[HSE06 hybrid DFT] MgZrRh (Pnma), (001) surface, 12.2 Å film (remark: doubtful: it includes the strain energy of another functional's geometry): surface energy = 1.9 J/m²
[WC] Ti2Pt2GaSb (I-42d), (110) surface, 10.7 Å film (remark: doubtful: it includes the strain energy of another functional's geometry): surface energy = 1.9 J/m²